Crystal; Symmetry; Theory; Average distance between Cl and its 6 nearest neighbours [Å]
Cs2KInCl4; P2/m; r2SCAN; 3.338